First-principles data

Q: What does DFT-PBEsol give for ZrNi7 in P-6m2 (on the lattice of TaNi7)?
A: The density of states within about 0.2 eV of the Fermi level is 1.567 states/eV per atom, the spin polarisation near the Fermi level is -32.55 % and the largest spin moment on one atom is 0.203 μB.

Q: What does DFT-PBEsol give for AlNb2Mo in P4/mmm?
A: The density of states within about 0.2 eV of the Fermi level is 0.776 states/eV per atom, the mean Fermi velocity is 3.320 10⁵ m/s, the shear modulus (Hill average) is 68.87 GPa, the Young's modulus (Hill average) is 183.6 GPa, the energy relative to the Immm structure is -19.10 meV/atom and the Poisson's ratio (Hill average) is 0.333.

Task: estimate the optPBE-vdW result for ZrTi2V6 in C2/m (at 10 GPa).
Answer: density of states within about 0.2 eV of the Fermi level 1.530 states/eV per atom

Q: What does DFT (LDA) give for NpCuNO in P4/nmm?
A: The density of states within about 0.2 eV of the Fermi level is 1.480 states/eV per atom, the spin polarisation near the Fermi level is 98.50 % and the largest spin moment on one atom is 2.564 μB.

Q: What does DFT (LDA) give for MnCo2Ni5 in Cmmm?
A: The density of states within about 0.2 eV of the Fermi level is 1.306 states/eV per atom, the spin polarisation near the Fermi level is -28.37 % and the largest spin moment on one atom is 2.525 μB.

Task: estimate the PBEsol+U result for WOS in P4/nmm.
Answer: density of states within about 0.2 eV of the Fermi level 0.457 states/eV per atom

Task: estimate the TM result for Ru2PtNiAl4 in P4mm.
Answer: density of states within about 0.2 eV of the Fermi level 0.424 states/eV per atom

Task: estimate the DFT-HSE06 result for ordered In0.5Ga0.5As0.25Sb0.75 in R-3m (keeping the In2Ga2PSb3 lattice) (remark: doubtful).
Answer: density of states within about 0.2 eV of the Fermi level 0.409 states/eV per atom